First-principles data

Formula & Space group & Case & Method & Remark & Result & experiment \\
\hline
ordered Sn$_{0.1}$Ge$_{0.9}$ & Imm2 & [001] axis strained uniaxially by +0.8% & LDA & - & DOS near E$_F$ (about ±0.2 eV) 0.028 states/eV per atom; strain energy 0.407 meV per atom; applied uniaxial stress (σ > 0 for tension) 0.675 GPa & - \\
MoNbSeTe$_3$ & P3m1 & fixed MoVSeTe$_3$ cell & r²SCAN & - & DOS near E$_F$ (about ±0.2 eV) 0.606 states/eV per atom & - \\
ordered Hf$_{0.4}$Zr$_{0.6}$N & R$\bar{3}$m & - & optB86b-vdW & - & DOS near E$_F$ (about ±0.2 eV) 0.340 states/eV per atom & - \\
Cu3Se2 & P4mm & - & r²SCAN & - & DOS near E$_F$ (about ±0.2 eV) 0.519 states/eV per atom & - \\
NbMoSe$_3$S & - & free-standing 2D crystal & PBE & - & DOS near E$_F$ (about ±0.2 eV) 0.517 states/eV per atom & - \\
GaBNP & Pm & fixed AlBNP cell & PBE+SOC & - & DOS near E$_F$ (about ±0.2 eV) 0.088 states/eV per atom & - \\
CrVSe2Te2 & P-6m2 & +3% biaxial strain in the (0001) plane & PBE & - & DOS near E$_F$ (about ±0.2 eV) 0.523 states/eV per atom; DOS spin polarization near E$_F$ 50.41 %; largest local magnetic moment (spin contribution) 2.607 μB & - \\
BaMnSn$_2$ & I4/mmm & - & r²SCAN & - & DOS near E$_F$ (about ±0.2 eV) 0.807 states/eV per atom; largest local magnetic moment (spin contribution) 4.038 μB & - \\
MnFe2 & P-3m1 & +1.5% biaxial strain in the (0001) plane & PBE & - & DOS near E$_F$ (about ±0.2 eV) 1.223 states/eV per atom; Fermi velocity averaged over the Fermi surface 2.762 10⁵ m/s; DOS spin polarization near E$_F$ 52.08 %; largest local magnetic moment (spin contribution) 2.132 μB; average in-plane stress (tensile positive) 6.397 GPa & - \\
NbW$_3$TiN$_5$ & P3m1 & - & PW91 & - & DOS near E$_F$ (about ±0.2 eV) 0.470 states/eV per atom & - \\
C40 TaSi2 & P6422 & +3% uniaxial strain along [1-100], other dimensions held & r²SCAN & - & DOS near E$_F$ (about ±0.2 eV) 0.323 states/eV per atom; strain energy 14.42 meV per atom; applied uniaxial stress (σ > 0 for tension) 10.21 GPa & - \\
InTlSe$_2$ & I4/mcm & under biaxial strain of +1.5% in the (001) plane, other dimensions fixed & revPBE+D3(BJ) & - & DOS near E$_F$ (about ±0.2 eV) 0.257 states/eV per atom & - \\
ScIrSb & P$\bar{6}$2m & - & r²SCAN & - & DOS near E$_F$ (about ±0.2 eV) 0.487 states/eV per atom & - \\
TaW$_2$ & Fmmm & - & PBE & - & DOS near E$_F$ (about ±0.2 eV) 0.457 states/eV per atom; Fermi velocity averaged over the Fermi surface 7.441 10⁵ m/s; G$_{Hill}$ 109.8 GPa; isotropic Young's modulus in the Voigt–Reuss–Hill (VRH) scheme 289.5 GPa; Poisson's ratio (Voigt–Reuss–Hill average) 0.319; longitudinal acoustic velocity (polycrystalline average) 4.766 km s⁻¹ & - \\
Ni$_2$InBi & P4mm & external pressure of 8 GPa & PBE & - & DOS near E$_F$ (about ±0.2 eV) 0.424 states/eV per atom; Fermi velocity averaged over the Fermi surface 5.159 10⁵ m/s & - \\
rock-salt CdTe & Fm-3m & - & PBE & doubtful & DOS near E$_F$ (about ±0.2 eV) 0.454 states/eV per atom & - \\
Sn2GeSi & R3m & - & LDA & - & DOS near E$_F$ (about ±0.2 eV) 0.185 states/eV per atom; Fermi velocity averaged over the Fermi surface 5.074 10⁵ m/s & - \\
HfZrMo2N4 & Pmm2 & +2% biaxial strain in the (001) plane & LDA & - & DOS near E$_F$ (about ±0.2 eV) 0.325 states/eV per atom & - \\
NiAs-type CrTe & - & applied [11$\bar{2}$0]–[0001] shear of +2.25% & PBE & - & DOS near E$_F$ (about ±0.2 eV) 0.560 states/eV per atom; Fermi velocity averaged over the Fermi surface 3.717 10⁵ m/s; DOS spin polarization near E$_F$ 42.01 %; largest local magnetic moment (spin contribution) 3.361 μB; strain energy 1.063 meV per atom; shear stress 0.642 GPa & unstrained CrTe (NiAs type, P63/mmc): ordered moment 2.45 μB (for Cr) \\
Sn$_2$PbSi & R3m & - & LDA & - & DOS near E$_F$ (about ±0.2 eV) 0.161 states/eV per atom; Fermi velocity averaged over the Fermi surface 6.151 10⁵ m/s & - \\
Re$_3$Ir & I4/mmm & -2% biaxial strain parallel to (001) & MS2 & - & DOS near E$_F$ (about ±0.2 eV) 0.713 states/eV per atom; Fermi velocity averaged over the Fermi surface 5.836 10⁵ m/s & - \\
Li$_3$Ag$_3$Sn$_2$ & Pmm2 & +2% biaxial strain parallel to (001) & LDA (VWN) & - & DOS near E$_F$ (about ±0.2 eV) 0.251 states/eV per atom & - \\
RuNiAl2 & P4/mmm & - & PBE & - & DOS near E$_F$ (about ±0.2 eV) 0.344 states/eV per atom; Fermi velocity averaged over the Fermi surface 5.340 10⁵ m/s & - \\
SbAlNP & P3m1 & - & r²SCAN & - & DOS near E$_F$ (about ±0.2 eV) 0.276 states/eV per atom & - \\
Hf$_4$WSi$_5$ & R$\bar{3}$m & external pressure of 9 GPa & PBEsol & - & DOS near E$_F$ (about ±0.2 eV) 0.323 states/eV per atom & - \\
Li2PbNP & P4/mmm & - & RPBE & - & DOS near E$_F$ (about ±0.2 eV) 0.596 states/eV per atom; G$_{Hill}$ 30.35 GPa; isotropic Young's modulus in the Voigt–Reuss–Hill (VRH) scheme 77.26 GPa; elastic modulus C$_{11}$ 115.8 GPa; elastic modulus C$_{12}$ 33.45 GPa; elastic modulus C$_{13}$ 24.91 GPa & - \\
SrPt$_2$ & Fd$\bar{3}$m & - & LDA & - & DOS near E$_F$ (about ±0.2 eV) 0.667 states/eV per atom & - \\
Ta2W2CN & P2/m & -1.5% uniaxial strain along [100] & PBEsol & - & DOS near E$_F$ (about ±0.2 eV) 0.419 states/eV per atom; strain energy 3.011 meV per atom; applied uniaxial stress (σ > 0 for tension) -5.169 GPa & - \\
Y2Fe2O3S3 & P-4m2 & - & PBEsol & - & DOS near E$_F$ (about ±0.2 eV) 0.648 states/eV per atom; DOS spin polarization near E$_F$ -60.22 %; largest local magnetic moment (spin contribution) 1.689 μB & - \\
cubic NdAlO$_3$ & - & fixed GdAlO$_3$ cell & PBE & - & DOS near E$_F$ (about ±0.2 eV) 1.363 states/eV per atom; DOS spin polarization near E$_F$ 100 %; largest local magnetic moment (spin contribution) 2.854 μB & - \\
Cu2AuAl & F-43m & on the lattice of Cu2AuSn & PBE & - & DOS near E$_F$ (about ±0.2 eV) 0.303 states/eV per atom; Fermi velocity averaged over the Fermi surface 11.63 10⁵ m/s & - \\
L11 NiCu & R$\bar{3}$m & - & PBEsol & doubtful & DOS near E$_F$ (about ±0.2 eV) 0.846 states/eV per atom; DOS spin polarization near E$_F$ -25.72 % & - \\